DFT results

DFT (PBEsol) gives Cd on the Al site (5-fold site) in BaZnAl<sub>3</sub> in I4mm (1/15 substitution) a density of states within about 0.4 eV of the Fermi energy of 0.390 states/eV per atom.

r2SCAN meta-GGA gives the neutral C vacancy in Mn<sub>4</sub>ZnGaC<sub>2</sub> in P-6m2 (32-atom cell, μ<sub>i</sub> = μ<sub>i</sub>(pure element)) a defect formation energy of 0.81 eV.